{"formula": "VHf2Se6", "sg": "P-3m1", "xc": "vdW-DF", "remark": "doubtful", "theoretical band gap [eV]": 0.0}
{"formula": "Al2IrMn", "sg": "P4/mmm", "xc": "SevenNet-0 (machine-learned potential)", "lowest optical phonon at the zone centre (negative if imaginary) [cm⁻¹]": 110.8}